Simulation summary

AgCuLi3O4 (Cm, #8) by MACE-MPA-0 (machine-learned potential) (remark: doubtful: the cell and its end members may not have kept one structure) → energy of mixing ΔE_mix (reference states: Li3Cu2O4 and Li3Ag2O4, both in space group C2/m) 13.51 meV/atom